r2SCAN run on STHs (O-O peroxide defect, q = +2) in a-In-Zn-O (In/Zn = 1/2), on atoms within a few Å of an O site at the top of the valence band, originally bonded to Zn at 1.99 Å, In at 2.12 Å, In at 2.41 Å, Zn at 2.49 Å, Fermi level at the conduction band minimum, against the perfect film (remark: a learned potential made the glass; not checked against measurements, and a related check on crystals missed; one site in one model; the holes would rather be in the valence band) finished: energy of formation for charge state +2 = 2.19 eV
r2SCAN + spin-orbit coupling run on tetragonal LaRuSi (P4/nmm), r²SCAN geometry finished: ballistic conductance per unit area across the (001) plane = 0.518 ×10¹⁵ S/m², ballistic conductance per unit area across the (100) plane = 0.415 ×10¹⁵ S/m², ballistic conductance per unit area across the (110) plane = 0.429 ×10¹⁵ S/m², ballistic conductance per unit area across the (101) plane = 0.484 ×10¹⁵ S/m², ballistic conductance per unit area across the (111) plane = 0.463 ×10¹⁵ S/m²
r2SCAN with HSE06 band edges run on 4H-SiC, Al dopant on a C site (AlC), Wyckoff 2b site, 4-fold coordinated by Si, mean neighbour distance 1.88 Å (remark: an unsure finite-size correction; the host's gap may be too narrow; this method missed its lab check) finished: E(3+/4+) - E_VBM = 0.43 eV, E_CBM - E(3+/4+) = 2.71 eV
r2SCAN-D4//ωB97X-D3(BJ) run on gas-phase dissociative electron attachment e⁻ + InCl2(NHtBu) → InCl2 + NHtBu⁻ (remark: not checked against measurements) finished: thermochemical threshold at 0 K = 1.84 eV
transition-state theory on RPBE//r2SCAN+rVV10 run on Si0.5Ge0.5(100)(2×1) with two F per dimer (one on each atom), etch step (*Ge)(*GeF)(*Si)SiF + HF(g) → (*Ge)(*GeF)SiF2 + *SiH (HF breaking the Si-Si back bond), attack on the 2.35 Å bond of Si, initial distances to F, Si, Ge and Ge of 1.59, 2.35, 2.39 and 2.47 Å respectively, 1.22 nm² slab cell (remark: r2SCAN+rVV10 missed its lab check on barriers; one random arrangement of the alloy) finished: log10(r/s⁻¹) for barrier crossing per vacant site from the gas at 1 Torr and 25 °C = -21.6, log10(r/s⁻¹) for barrier crossing per vacant site from the gas at 1 Torr and 250 °C = -11.1, log10(r/s⁻¹) for barrier crossing per vacant site from the gas at 1 Torr and 600 °C = -5.5
r2SCAN+rVV10 run on F-covered NiAl(110) at a coverage of 17.3 F atoms/nm², starting from the clean surface, 0.92 nm² surface cell (remark: a rebuilt layer, which a real surface needn't reach; from a provisional projection) finished: initial mean ICOHP of intact Al–Ni backbonds, surface Al later bonded to 1 added F = -1.42 eV, mean ICOHP of remaining aluminum–nickel back bonds after the modification at surface Al attached to 1 added F = -1.71 eV
r2SCAN+rVV10 run on 4-atom copper cluster on the (111) surface of silver, prior to any reaction with the substrate (remark: this method missed its lab check) finished: energy of the heaped or upright form less the flat-lying form = 0.46 eV
PBE0-D3(BJ)//ωB97X-D3(BJ) run on gaseous MoCp(NH2)2⁺, triplet, cation of: diamido(cyclopentadienyl)molybdenum (remark: a ground state's spin is unsure) finished: E(singlet) − E(triplet) = 0.34 eV
scalar-relativistic r2SCAN run on pair of neutral H and Mn atoms in vacuum, spin treatment: unrestricted, state: lowest found (remark: spin-contaminated, so the true ground state's may differ) finished: number of unpaired electrons (n_α − n_β) at r = 1.3 Å = 4
BEEF-vdW on rescaled rev-vdW-DF2 geometries run on B in place of one Ni atom in the top plane of the Ni-terminated δ-Ni2Si(100) surface, axes b < a < c (remark: the same calculation in rev-vdW-DF2 missed its lab check on pure metals) finished: segregation energy E_seg with respect to the same type of site at a depth of 4.4 Å (negative if this site is favoured) = -1.73 eV
HSE06 run on interstitial H defect in the near-interface region of model 2 of the SiO2/Si(001) stack, d = 7.3 Å into Si from interface 1, 2-fold Si coordination for q = +1, 1-fold for q = -1 (remark: one site in one model; a metastable level; its depth differs with its charge; this method missed its lab check) finished: ε(0/-1) − E_VBM, Si = 0.64 eV, (0/-1) charge transition level below the CBM of Si = 0.48 eV, thermodynamic transition level ε(0/-1) relative to the valence band maximum of amorphous SiO2 = 4.39 eV, trap depth below the conduction band of amorphous SiO2, 0/-1 transition = 3.08 eV
ωB97M-V//ωB97X-D3(BJ) run on gas-phase reaction CoCp2 + Si(OH)4 → Co(OSi(OH)3)Cp + CpH, second reactant: a molecular model of a silanol, in a model with no Si-H; surface modeled: silica finished: Eckart tunneling factor at the highest transition state (100 °C, quartet path) = 1, Eckart tunneling factor at the highest transition state (200 °C, quartet path) = 1, Eckart tunneling factor at the highest transition state (300 °C, quartet path) = 1, Eckart tunneling factor at the highest transition state (400 °C, quartet path) = 1
r2SCAN-D4//PBE0-D3(BJ) run on gas-phase reaction CH2Cl2 → CH2Cl + Cl finished: bond dissociation energy at 298 K (as an enthalpy) = 313.9 kJ mol⁻¹
optB88-vdW//r2SCAN+rVV10 run on H-terminated Si(100)-(2×1), one H per surface dimer atom, reaction HfI4 → HfI3* + I* (opening one of the surface's Si-Si bonds), 1.18 nm² supercell (remark: not checked against measurements) finished: reaction energy from the separated reactants to the adsorbed products = 1.53 eV
r2SCAN-D4//ωB97X-D3(BJ) run on gas-phase dissociative electron attachment e⁻ + TiMeCl3 → TiCl3 + CH3⁻ (remark: not checked against measurements) finished: thermochemical threshold at 0 K = 2.42 eV
r2SCAN+rVV10 run on Si in place of Ga at the 180° domain wall on (10-10) in wurtzite GaN, the zigzag inversion boundary IDB*, charge +1, one defect per 99 Å² of wall, wall moving held flat (remark: not checked against measurements) finished: DW migration barrier, defect-free, same wall area = 3.439 eV
transition-state theory on HSE06-D3(BJ)//r2SCAN+rVV10 run on amorphous SiO2 with 4.1 OH per nm², bis(ethylbenzene)molybdenum adsorbed on a full inhibitor layer of bis(dimethylamino)dimethylsilane (bound by SiMe2(NMe2)2 + H* → SiC4H12N* + C2H7N; 2.1 per nm²), 1.45 nm² cell, gas at 10 Pa (remark: not checked against measurements; one patch of a glass that a learned potential made; the slab has a lower form; with estimated vibrations) finished: log10(equilibrium coverage) of the molecularly adsorbed species at 250 °C, as a fraction of sites and with reactions neglected = -8.1
LAK on r2SCAN geometries run on amorphous In-Ga-Zn-O (In:Ga:Zn = 1:1:2), O atom (bonded to 2 Ga and 1 Zn; 3.94 Å from the defect) at interstitial H (charge -1; as a hydroxyl; nearest metals Zn at 2.6 Å, Zn at 2.6 Å, Ga at 2.6 Å, Ga at 2.6 Å and In at 2.9 Å) (remark: such values missed their lab check; a learned potential made the glass; metals trap two of the electrons, and in HSE06 such forms are almost never as stable as charge +1; includes a lasting rearrangement of the glass) finished: ¹⁷O quadrupolar coupling constant C_Q = 3.56 MHz
RPBE//rev-vdW-DF2 run on orthorhombic PtSi (011) (Pnma), outer planes as cut: Pt2/Pt2/Si2/Si2 at depths of 0.0/0.4/1.2/2.2 Å, axes: 5.7 × 3.6 × 6.0 Å (remark: not checked against measurements) finished: surface energy γ (at mid-range chemical potentials) = 1.34 J/m^2
r2SCAN-D4//ωB97X-D3(BJ) run on the gas-phase dissociative electron attachment e⁻ + InH2(NHtBu) → InH2⁻ + NHtBu (remark: not checked against measurements) finished: thermochemical threshold at 0 K = 1.49 eV
LAK on r2SCAN geometries run on a-InGaZnO4 (cooling rate 3 K/ps), Zn atom (bonded to 4 O; 3.85 Å from the defect) at an O vacancy holding one H (charge +1; as H on metal; the missing O was bonded to 1 In, 1 Ga and 2 Zn; nearest metals Zn at 1.8 Å, In at 2.2 Å, Zn at 2.3 Å, Zn at 3.0 Å and Ga at 3.1 Å) (remark: such values missed their lab check; a learned potential made the glass) finished: zinc-67 quadrupolar coupling C_Q = -12.8 MHz
r2SCAN+rVV10 run on wurtzite-phase Al0.67Sc0.33N(0001) layer between two platinum (111) contacts held at the same potential, 8 cation planes thick, ordered alloy with zigzag chains of the rarer cation, fcc Pt strained to fit the film, abrupt single-domain model, with Al in place of all the outermost cations at its top interface, polarized away from the top interface, at the interface that the polarization points toward (remark: not checked against measurements) finished: vertical distance between the outermost film cations and the electrode's surface plane = 2.42 angstrom, out-of-plane buckling of the electrode's atomic layer adjacent to the film = 0.07 angstrom, area-normalized Bader charge of the adjacent half-electrode = -5.27 e/nm², average Bader charge of the film's outermost N atoms = -2.18 e, maximum protrusion of film nitrogen beyond the film's outermost cations = -0.45 angstrom
r2SCAN-D4/SMD//B3LYP-D4 run on wet-etch step in which aqueous H3O⁺ hydrolyzes the Si-C bond of a Si(CH2SiH3)F2-CH2SiH3 cluster representing SiC or SiCO, 3 additional explicit water molecules, 1 M etchant, direct pathway without adduct formation (remark: this method missed its lab check; probably too high, as the hydronium must stay beside the bond) finished: Gibbs energy of activation at 25 °C taken as the largest increase from the reactants or any preceding minimum = 192.4 kJ mol⁻¹, log10 of the per-bond transition state theory rate in s⁻¹ at 25 °C in 1 M etchant = -20.9
rev-vdW-DF2 run on antiparallel bilayer SnSe2 sliding from AbC AcB to AbC BaC stacking, layers pressed together at 2 GPa, registry given from bottom to top, anions as capital letters (remark: the same calculation in r2SCAN+rVV10 missed its lab check; sensitive to the choice of valence shells) finished: domain wall width w_shear (FK model) = 2.15 nm
r2SCAN+rVV10//PBE0-D3(BJ) run on the gas-phase reaction CH2CNH → CH2CN + H finished: ΔH_rxn at 298 K = 287.7 kJ mol⁻¹
r2SCAN+rVV10 run on tetragonal ZrO2 (P42/nmc) in which lanthanum takes 6.25% of the metal sites by successively filling neighboring metal planes normal to the polar phase's c axis and is compensated by vacancies at 1.56% of the oxygen positions, Zr30La2O63 supercell, zero stress finished: mean Z* of La = 4.25 e, mean Z* of Zr = 5.43 e, mean Z* of O = -2.72 e
PBE0-D3(BJ)//ωB97X-D3(BJ) run on gaseous OsCp⁻, triplet, anion of: (cyclopentadienyl)osmium (remark: the singlet is spin-contaminated, so the true gap is probably about twice this; a ground state's spin is unsure) finished: E(singlet) − E(triplet) = 0.12 eV
HISS run on one F atom replacing one O atom in a-In2O3, O site originally coordinated by four In atoms at 2.13, 2.14, 2.31 and 2.34 Å (remark: a learned potential made the glass; not checked against measurements; one site in one model; the ion has left its site, so it's more like an interstitial near a neutral vacancy) finished: E_CBM - E(−/+) = -0.21 eV
r2SCAN run on boron at the coherent Ir(111)//Ru(0001) interphase boundary, areal solute density 1/0.77 nm⁻², commensurate 1:1 surface cells, θ = 0°, ε(Ru) = 0.5%, 0.5% (remark: this method missed its lab check; an idealized interface, with no sites tried inside the Ru; the conductor would break within itself first) finished: Rice-Wang ΔW_sep per solute, solute retained on the cleaved Ru surface (< 0 embrittling) = -0.84 eV, ΔW_sep (solute on the Ru fracture surface) = -0.18 J/m^2
r2SCAN-D4//ωB97X-D3(BJ) run on reaction WF4Cl(g) + e⁻ → WF4⁺(g) + Cl⁻(g) + e⁻ (remark: not checked against measurements) finished: thermochemical threshold at 0 K = 8.62 eV
scalar-relativistic r2SCAN run on pair of neutral Na and Cs atoms in vacuum, lowest-energy electronic state found finished: ε_HOMO(R = 3.25 Å) = -2.64 eV
PBE0-D3(BJ)//ωB97X-D3(BJ) run on reaction MoO2Cl2(AsH3)(g) + e⁻ → MoOCl2(AsH3)⁺(g) + O⁻(g) + e⁻ (remark: not checked against measurements) finished: thermochemical threshold at 0 K = 11.42 eV